Relaxed structures from a DFT study of Ti(CH2)(CH3)Cp2 adsorbed on Si/Ti-terminated C54-TiSi2(131) (axes a < b < c)

They can include metastable forms and reference structures, such as a clean host or a free molecule. Learned potentials proposed many of the starting structures, and made any amorphous part.

A slab (C12H15Si80Ti41), relaxed in rev-vdW-DF2 with the first 60 atoms held:
148
Lattice="15.1954 0 0 -5.8496 12.1247 0 0 0 27.5" pbc="T T F"
Si 11.738 0.119 6.04
Si 14.413 0.924 6
Ti 1.853 1.734 6.02
Si 4.489 2.544 6.04
Si 7.165 3.349 6
Ti 9.801 4.159 6.02
Si 12.437 4.969 6.04
Si -0.084 5.774 6
Ti 2.553 6.584 6.02
Si 5.189 7.394 6.04
Si 7.864 8.199 6
Ti 10.5 9.009 6.02
Si -2.059 9.819 6.04
Si 0.616 10.623 6
Ti 3.252 11.434 6.02
Si 3.791 0.17 6.575
Ti 6.427 0.98 6.595
Si 9.063 1.79 6.615
Si 11.738 2.595 6.575
Ti -0.821 3.405 6.595
Si 1.815 4.215 6.615
Si 4.49 5.019 6.575
Ti 7.126 5.83 6.595
Si 9.763 6.64 6.615
Si -2.758 7.444 6.575
Ti -0.122 8.255 6.595
Si 2.514 9.065 6.615
Si 5.189 9.869 6.575
Ti 7.826 10.679 6.595
Si -4.734 11.49 6.615
Si 10.264 0.332 8.302
Ti 12.9 1.142 8.322
Si 0.341 1.952 8.342
Si 3.016 2.757 8.302
Ti 5.652 3.567 8.322
Si 8.288 4.377 8.342
Si 10.963 5.181 8.302
Ti -1.596 5.992 8.322
Si 1.04 6.802 8.342
Si 3.715 7.606 8.302
Ti 6.351 8.417 8.322
Si 8.988 9.227 8.342
Si -3.533 10.031 8.302
Ti -0.897 10.842 8.322
Si 1.74 11.652 8.342
Ti 2.279 0.388 8.898
Si 4.915 1.198 8.918
Si 7.59 2.002 8.878
Ti 10.226 2.812 8.898
Si 12.862 3.623 8.918
Si 0.342 4.427 8.878
Ti 2.978 5.237 8.898
Si 5.614 6.048 8.918
Si 8.289 6.852 8.878
Ti 10.925 7.662 8.898
Si -1.634 8.473 8.918
Si 1.041 9.277 8.878
Ti 3.677 10.087 8.898
Si 6.313 10.898 8.918
Si 8.988 11.702 8.878
Ti 8.756 0.534 10.633
Si 14.053 2.157 10.634
Si 6.821 4.553 10.594
Si -0.457 7.024 10.625
Si 7.504 9.415 10.61
Si 0.266 11.875 10.605
Si 11.369 1.379 10.672
Ti 1.473 2.986 10.674
Si 4.101 3.776 10.688
Ti 9.419 5.392 10.684
Si 12.07 6.238 10.674
Ti 2.162 7.844 10.676
Si 4.814 8.654 10.683
Ti 10.122 10.255 10.665
Si -2.436 11.069 10.693
Si 11.416 3.875 11.137
Si 3.414 1.413 11.21
Si 8.716 3.004 11.244
Ti -1.183 4.64 11.173
Si 4.096 6.292 11.181
Ti 6.772 7.035 11.23
Si -3.113 8.735 11.177
Si 4.852 11.136 11.168
Ti 7.458 11.892 11.169
Si 0.751 0.601 11.25
Si 1.403 5.484 11.281
Si 9.361 7.89 11.285
Ti -0.479 9.498 11.254
Si 2.125 10.316 11.276
Ti 6.051 2.211 11.403
Si 2.638 3.942 12.815
Ti 5.29 4.832 12.809
Si 7.293 0.63 12.888
Ti 12.513 2.41 12.859
Si 10.724 6.439 12.889
Ti -1.983 7.275 12.881
Ti 5.993 9.694 12.873
Si -3.806 11.32 12.948
Ti -1.208 12.072 12.873
Si 9.968 1.576 12.959
Si -0.102 3.208 13.008
Si 7.96 5.601 12.976
Si 0.648 7.995 12.998
Si 3.418 8.826 12.992
Si 8.594 10.467 12.972
Si 14.404 0.8 13.306
Ti 9.983 4.085 13.386
Si 5.311 7.346 13.365
Ti 10.591 8.938 13.43
Si 11.882 0.013 13.518
Si 7.366 3.286 13.512
Si 12.615 4.847 13.511
Si -0.112 5.642 13.471
Si 7.954 8.091 13.496
Si -1.986 9.724 13.543
Ti 3.407 11.323 13.454
Ti 2.693 6.388 13.586
Si 0.69 10.457 13.557
Si 4.616 2.388 13.672
Ti 1.839 1.674 13.931
H 5.699 5.294 14.72
C 4.815 6.032 14.653
Ti 3.639 4.169 15.135
C 6.986 2.873 15.404
H 7.626 1.993 15.603
C 5.501 2.531 15.647
H 4.865 6.498 15.649
H 2.123 6.897 15.64
H 14.548 0.592 15.779
C 0.357 1.008 15.789
C 2.22 5.788 15.785
C 1.56 0.251 15.894
H 5.352 1.482 15.93
C 0.679 2.382 15.9
H -0.026 3.209 15.924
H -4.212 11.292 15.862
C 2.623 1.141 16.126
C 2.096 2.48 16.094
H 1.22 5.446 16.091
H 3.648 0.849 16.319
C 7.269 4.014 16.317
H 8.231 4.529 16.365
H 2.528 3.332 16.65
C 5.022 3.515 16.695
H 2.894 5.714 16.676
C 6.171 4.346 17.039
H 4.415 3.12 17.522
H 6.129 5.149 17.779
